Calculations on HgPbS2 (P4/mmm, tetragonal) with PET-MAD-S 1.6 (machine-learned potential) yield an energy of formation of -0.36 eV per atom.